DFT results

Task: estimate the HSE06 with spin-orbit coupling where it matters, at 300 K result for monoclinic RbLiZn3O4 [Cm] (carriers: holes).
Answer: HSE06 density-of-states hole mass m_dh 2.66 m₀

Task: estimate the HSE06 with spin-orbit coupling where it matters, at 300 K result for CuPt-ordered GaAlAs2.
Answer: HSE06 density-of-states hole mass m_dh 0.59 m₀